At the r2SCAN+rVV10 level, CuInSeS [I2_12_12_1] shows a bulk modulus B of 71 GPa.
According to r2SCAN meta-GGA, Cr5SiB2 [I4/mcm] has a bulk modulus B of 165 GPa.
At the r2SCAN+rVV10 level, the zirconium telluride ZrTe4 [P4/mcc] shows a bulk modulus B of 31 GPa.
At the r2SCAN+rVV10 level, the potassium sodium aluminum arsenide K2NaAlAs2 [Ibam] shows a bulk modulus B of 27 GPa.
In the lab, FeSi2 (P4/mmm) shows a bulk modulus of 182 GPa (α). According to r2SCAN meta-GGA, tetragonal FeSi2 has a bulk modulus B of 197 GPa.
According to r2SCAN+rVV10, Ca2Bi2Se5 [P-3m1] has a bulk modulus B of 38 GPa.
At the r2SCAN meta-GGA level, Ra2Pb(AsO4)2 [R-3m] shows a bulk modulus B of 75 GPa.
According to r2SCAN meta-GGA, Sc5Te6 [C2/m] has a bulk modulus B of 54 GPa.